Calculated properties

Formula  Symmetry  Case  Theory  Mean electron mass [electron masses]
rhombohedral TeSeO₆  R32, #155  superlattice, 2/2 stacking  LDA  0.43
Mg2Hg2ZnTe5  R3m  -  PBEsol  0.04